Relaxed structures from a DFT study of a free-standing (001) film of 6 cation layers cut from antipolar orthorhombic (Pbca) ZrO2; indexed on a 10.1 × 5.3 × 5.1 Å cell, bare, doped with 1 Ge for Zr per 53 Å² cell

They can include metastable forms, forms that only their symmetry keeps from distorting, and reference structures, such as a clean host or a free molecule. Many lattices were held, and may come from another functional. Learned potentials proposed many of the starting structures, and made any amorphous part.

A film (1 Ge, 48 O and 23 Zr atoms), relaxed in r2SCAN+rVV10:
72
Lattice="5.2627 0 0 0 10.0684 0 0 0 29.2" pbc="T T F"
O 4.125 0.016 6.995
O 1.493 5.069 6.998
O 1.76 1.961 7.699
O 4.394 3.123 7.708
Zr 5.168 1.355 8.146
Zr 2.535 3.726 8.147
Zr 0.328 6.094 8.23
Zr 2.957 9.057 8.221
O 4.519 7.911 8.744
O 1.89 7.24 8.752
O 3.888 5.279 9.293
O 1.258 9.871 9.285
O 3.807 0.285 9.507
O 1.177 4.792 9.51
O 0.479 2.106 10.203
O 3.107 2.966 10.199
Zr 2.297 1.189 10.718
Zr 4.927 3.883 10.715
Zr 2.434 6.235 10.665
Zr 5.062 8.912 10.656
O 0.592 7.14 11.251
O 3.233 7.999 11.269
O 3.821 5.297 11.948
O 1.189 9.843 11.941
O 3.93 0.242 11.961
O 1.303 4.822 11.963
O 1.895 2.101 12.693
O 4.515 2.968 12.667
Zr 0.067 1.178 13.246
Zr 2.712 3.889 13.249
Zr 0.126 6.22 13.197
Zr 2.757 8.94 13.224
O 1.938 7.128 13.737
O 4.562 7.999 13.804
O 3.798 0.279 14.485
O 1.177 4.826 14.499
O 3.946 5.28 14.501
O 1.27 9.878 14.491
O 0.537 2.166 15.208
O 3.192 2.999 15.245
Zr 2.408 6.23 15.682
Zr 2.343 1.222 15.764
Zr 5.009 3.927 15.83
Zr 4.992 8.927 15.774
O 3.096 8.083 16.166
O 0.592 7.136 16.251
O 3.916 0.371 16.973
O 1.308 4.894 17.018
O 1.166 9.928 17.02
O 3.803 5.33 17.093
O 1.884 2.185 17.786
O 4.565 3.039 17.94
Zr 0.153 6.316 18.23
Zr 2.77 8.994 18.183
O 4.527 8.078 18.326
Zr 0.053 1.144 18.352
Zr 2.665 3.964 18.371
O 1.765 7.418 19.099
O 3.784 0.303 19.517
O 1.139 4.815 19.522
O 1.317 9.867 19.546
O 3.928 5.546 19.697
O 3.174 3.038 20.333
O 0.565 2.038 20.421
Zr 5.029 3.851 20.599
Zr 2.384 1.132 20.695
Zr 1.221 8.272 21.009
Ge 3.734 6.27 21.385
O 4.627 7.777 21.369
O 2.127 6.684 21.826
O 2.026 9.804 22.031
O 4.571 4.96 22.205

A film (1 Ge, 48 O and 23 Zr atoms), relaxed in r2SCAN+rVV10:
72
Lattice="5.2627 0 0 0 10.0684 0 0 0 29.1" pbc="T T F"
O 1.578 4.974 7.014
O 4.212 9.984 7.014
O 1.846 1.862 7.716
O 4.478 3.026 7.723
Zr 5.254 1.26 8.165
Zr 2.62 3.629 8.163
Zr 0.411 5.997 8.243
Zr 3.045 8.959 8.242
O 1.97 7.145 8.775
O 4.603 7.812 8.768
O 3.97 5.184 9.303
O 1.344 9.773 9.307
O 3.893 0.187 9.527
O 1.26 4.7 9.527
O 0.561 2.011 10.215
O 3.186 2.873 10.21
Zr 2.381 1.093 10.735
Zr 5.005 3.79 10.729
Zr 2.512 6.135 10.682
Zr 5.154 8.82 10.679
O 0.69 7.06 11.298
O 3.326 7.897 11.293
O 4.017 0.146 11.984
O 1.37 4.733 11.984
O 3.903 5.209 11.959
O 1.276 9.747 11.966
O 1.975 1.997 12.687
O 4.593 2.872 12.665
Zr 0.211 6.134 13.244
Zr 2.855 8.804 13.23
Zr 0.158 1.097 13.252
Zr 2.777 3.808 13.253
O 2.033 7.033 13.797
O 4.648 7.903 13.85
O 3.913 0.145 14.518
O 1.258 4.75 14.541
O 3.991 5.185 14.503
O 1.376 9.736 14.529
O 3.243 2.841 15.141
O 0.649 2.083 15.164
Zr 2.439 1.06 15.681
Zr 5.031 3.818 15.784
Zr 2.479 6.141 15.783
Zr 5.056 8.84 15.86
O 0.634 7.006 16.238
O 3.217 7.993 16.275
O 1.048 0.155 17.069
O 3.833 0.237 17.067
O 1.348 4.632 17.113
O 3.89 5.17 17.054
O 4.349 2.713 17.617
Ge 5.2 1.197 18.155
Zr 0.271 6.181 18.253
Zr 2.784 3.909 18.533
O 4.897 8.08 18.48
Zr 3 8.874 18.451
O 2.129 7.043 18.618
O 1.395 2.208 18.812
O 4.304 0.458 19.534
O 4.034 5.354 19.503
O 1.598 9.832 19.535
O 1.327 4.906 19.777
O 3.484 2.972 20.341
Zr 2 1.465 20.737
O 3.443 8.282 20.656
Zr 0.163 8.929 20.714
Zr 2.616 6.462 20.777
Zr 4.917 4.231 21.069
O 0.784 7.095 21.236
O 0.911 2.828 21.636
O 0.984 0.158 21.921
O 3.643 5.351 22.086

A film (1 Ge, 48 O and 23 Zr atoms), relaxed in r2SCAN+rVV10:
72
Lattice="5.2627 0 0 0 10.0684 0 0 0 29" pbc="T T F"
O 4.144 0.001 7.018
O 1.512 5.058 7.03
O 1.783 1.948 7.722
O 4.414 3.112 7.722
Zr 5.189 1.345 8.167
Zr 2.559 3.712 8.172
Zr 2.979 9.044 8.247
Zr 0.348 6.083 8.259
O 1.907 7.229 8.792
O 4.539 7.896 8.776
O 3.91 5.27 9.317
O 1.278 9.858 9.304
O 3.83 0.27 9.531
O 1.201 4.786 9.549
O 0.499 2.099 10.21
O 3.13 2.958 10.207
Zr 2.317 1.182 10.734
Zr 4.943 3.873 10.738
Zr 2.449 6.216 10.696
Zr 5.09 8.898 10.683
O 0.627 7.14 11.315
O 3.258 7.978 11.302
O 3.955 0.23 11.986
O 1.317 4.822 12.03
O 3.841 5.293 11.973
O 1.214 9.834 11.955
O 1.909 2.1 12.672
O 4.536 2.962 12.658
Zr 2.78 8.905 13.224
Zr 0.102 1.189 13.256
Zr 2.747 3.88 13.287
Zr 0.15 6.184 13.26
O 4.57 7.966 13.836
O 1.92 7.148 13.876
O 3.834 0.219 14.517
O 3.955 5.278 14.523
O 1.313 9.848 14.487
O 1.218 4.802 14.632
O 3.244 2.904 15.136
O 0.579 2.111 15.179
Zr 5.052 8.945 15.735
Zr 2.376 1.176 15.776
Zr 2.385 6.187 15.815
Zr 4.976 3.877 15.871
O 3.235 7.976 16.336
O 0.535 7.117 16.421
O 3.62 5.103 16.994
O 1.222 9.845 17.033
O 3.961 0.224 17.053
O 1.108 4.924 17.342
O 1.936 2.17 17.635
O 4.55 2.872 17.699
Ge 0.325 6.416 18.164
Zr 0.15 1.169 18.338
Zr 2.922 8.859 18.256
Zr 2.757 3.84 18.439
O 1.96 7.061 18.778
O 4.699 7.879 18.775
O 4.425 5.384 19.317
O 1.484 9.791 19.474
O 4.038 0.174 19.665
O 1.719 4.721 20.049
O 0.873 2.194 20.125
O 3.546 2.819 20.217
Zr 2.395 1.045 20.733
Zr 5.126 4.062 20.683
Zr 2.843 6.384 20.833
Zr 0.204 8.728 20.89
O 3.613 8.178 21.305
O 1.061 7.052 21.423
O 3.984 5.094 21.902
O 1.206 0.073 21.982

A film (1 Ge, 48 O and 23 Zr atoms), relaxed in r2SCAN+rVV10:
72
Lattice="5.2627 0 0 0 10.0684 0 0 0 29.1" pbc="T T F"
O 1.689 5.03 6.992
O 4.323 10.039 7.006
O 1.96 1.92 7.69
O 4.588 3.082 7.706
Zr 0.107 1.318 8.148
Zr 2.731 3.687 8.145
Zr 0.521 6.06 8.218
Zr 3.157 9.023 8.238
O 2.082 7.208 8.748
O 4.712 7.873 8.772
O 4.085 5.244 9.273
O 1.454 9.834 9.296
O 4.006 0.253 9.529
O 1.374 4.768 9.502
O 0.678 2.08 10.173
O 3.299 2.941 10.206
Zr 2.482 1.158 10.725
Zr 5.127 3.852 10.705
Zr 2.631 6.207 10.65
Zr 5.26 8.889 10.679
O 0.809 7.131 11.281
O 3.432 7.966 11.294
O 4.022 5.277 11.925
O 1.385 9.816 11.948
O 4.127 0.222 12.012
O 1.491 4.817 11.951
O 2.05 2.078 12.646
O 4.734 2.944 12.651
Zr 2.903 3.857 13.201
Zr 0.319 6.19 13.21
Zr 2.966 8.872 13.24
Zr 0.276 1.145 13.277
O 2.112 7.109 13.84
O 4.772 7.965 13.813
O 1.339 4.762 14.502
O 4.084 5.268 14.478
O 1.497 9.844 14.464
O 4.027 0.174 14.584
O 3.404 2.865 15.009
O 0.792 2.079 15.314
Zr 5.109 3.859 15.695
Zr 2.619 1.104 15.795
Zr 2.553 6.159 15.794
Zr 0.035 8.847 15.811
O 0.716 6.996 16.304
O 3.432 7.868 16.315
O 1.599 9.777 16.952
O 1.282 4.594 17.111
O 3.892 5.045 17.057
O 4.247 0.077 17.153
O 3.621 2.408 17.553
Zr 0.132 6.158 18.285
Ge 4.706 1.255 18.443
Zr 2.786 8.83 18.398
Zr 2.612 3.954 18.562
O 2.002 6.996 18.698
O 4.673 7.932 18.751
O 0.863 2.19 18.896
O 3.863 5.301 19.526
O 1.202 9.758 19.47
O 3.774 0.37 19.684
O 1.13 4.859 19.789
O 3.292 2.884 20.263
Zr 1.775 1.292 20.721
Zr 5.178 8.757 20.791
Zr 2.457 6.398 20.867
O 3.196 8.228 20.913
Zr 4.745 4.103 21.066
O 0.604 6.979 21.344
O 0.757 2.737 21.648
O 0.8 0.056 21.924
O 3.478 5.206 22.108

A film (1 Ge, 48 O and 23 Zr atoms), relaxed in r2SCAN+rVV10:
72
Lattice="5.2627 0 0 0 10.0684 0 0 0 29.1" pbc="T T F"
O 1.647 5.03 7.01
O 4.274 10.044 7.008
O 1.914 1.922 7.719
O 4.545 3.085 7.708
Zr 0.055 1.319 8.157
Zr 2.691 3.689 8.159
Zr 0.479 6.053 8.24
Zr 3.109 9.017 8.236
O 2.039 7.201 8.769
O 4.671 7.87 8.759
O 4.042 5.241 9.305
O 1.408 9.831 9.295
O 3.96 0.245 9.521
O 1.329 4.756 9.524
O 0.625 2.072 10.206
O 3.262 2.932 10.207
Zr 2.444 1.157 10.721
Zr 5.08 3.85 10.734
Zr 2.583 6.194 10.679
Zr 5.216 8.873 10.668
O 0.751 7.113 11.286
O 3.388 7.959 11.281
O 4.081 0.207 11.982
O 1.446 4.795 11.98
O 3.971 5.265 11.962
O 1.343 9.803 11.951
O 2.038 2.066 12.665
O 4.67 2.932 12.686
Zr 0.274 6.191 13.234
Zr 2.915 8.898 13.223
Zr 0.235 1.138 13.25
Zr 2.852 3.854 13.257
O 2.091 7.109 13.795
O 4.698 7.962 13.828
O 3.967 0.214 14.54
O 1.331 4.793 14.517
O 4.077 5.243 14.512
O 1.443 9.809 14.515
O 0.695 2.077 15.157
O 3.31 2.919 15.193
Zr 5.145 3.826 15.742
Zr 2.543 6.238 15.745
Zr 2.494 1.105 15.812
Zr 5.136 8.916 15.81
O 0.7 7.076 16.226
O 3.346 7.968 16.359
O 4.006 0.211 17.111
O 1.471 4.735 17.083
O 3.927 5.205 17.075
O 1.299 9.874 17.088
O 4.498 2.9 17.635
O 1.967 2.199 17.653
Ge 2.857 3.757 17.848
Zr 0.21 6.254 18.192
Zr 0.143 1.194 18.404
Zr 2.88 8.934 18.472
O 2.082 7.015 18.686
O 4.752 8.025 18.754
O 3.006 4.314 19.508
O 1.281 9.84 19.574
O 3.847 0.433 19.686
O 0.458 5.255 19.896
O 0.649 2.338 20.172
Zr 2.235 6.382 20.734
O 3.177 8.227 20.779
Zr 4.381 3.868 20.898
Zr 5.114 8.873 20.888
Zr 2.053 1.141 21.016
O 0.73 7.292 21.589
O 3.376 2.405 21.762
O 3.503 5.339 21.852
O 0.765 0.147 22.092

A film (1 Ge, 48 O and 23 Zr atoms), relaxed in r2SCAN+rVV10:
72
Lattice="5.2627 0 0 0 10.0684 0 0 0 28.9" pbc="T T F"
O 1.589 5.042 6.975
O 4.223 10.05 6.991
O 1.856 1.926 7.671
O 4.492 3.089 7.683
Zr 0.006 1.326 8.134
Zr 2.633 3.692 8.121
Zr 0.43 6.064 8.211
Zr 3.061 9.025 8.22
O 1.996 7.211 8.741
O 4.623 7.878 8.75
O 3.987 5.248 9.26
O 1.362 9.838 9.275
O 3.912 0.246 9.517
O 1.278 4.765 9.489
O 0.576 2.074 10.168
O 3.201 2.932 10.158
Zr 2.543 6.208 10.644
Zr 2.386 1.162 10.704
Zr 5.016 3.849 10.684
Zr 5.169 8.885 10.655
O 0.716 7.12 11.251
O 3.367 7.956 11.296
O 1.4 4.795 11.939
O 3.929 5.271 11.911
O 1.288 9.804 11.932
O 4.012 0.221 12.001
O 1.978 2.06 12.635
O 4.597 2.934 12.611
Zr 0.166 1.164 13.247
Zr 2.796 3.854 13.229
Zr 0.236 6.175 13.171
Zr 2.876 8.929 13.23
O 2.072 7.134 13.734
O 4.714 7.972 13.873
O 4.021 5.259 14.435
O 1.284 4.861 14.477
O 1.401 9.791 14.473
O 4.005 0.144 14.652
O 0.615 2.178 15.046
O 3.24 2.908 15.126
Ge 5.136 8.832 15.548
Zr 5.039 3.895 15.737
Zr 2.493 6.31 15.675
Zr 2.323 1.163 15.792
O 0.745 7.321 16.212
O 3.486 8.13 16.279
O 0.744 9.927 16.819
O 3.863 5.351 16.946
O 1.323 4.927 16.954
O 3.54 0.495 17.292
O 1.697 2.23 17.586
O 4.477 3.021 17.634
Zr 2.666 3.897 18.224
Zr 0.209 6.224 18.219
Zr 5.199 1.212 18.296
Zr 2.94 8.861 18.268
O 2.024 7.118 18.736
O 4.68 7.976 18.823
O 1.349 9.842 19.339
O 3.946 5.312 19.409
O 1.218 4.808 19.605
O 3.924 0.16 19.796
O 3.235 2.827 20.059
O 0.583 2.181 20.201
Zr 2.174 1.028 20.671
Zr 4.792 3.971 20.658
Zr 2.609 6.335 20.81
Zr 5.257 8.715 20.82
O 0.762 6.933 21.253
O 3.424 8.053 21.3
O 3.615 4.936 21.92
O 1.081 10.046 21.925
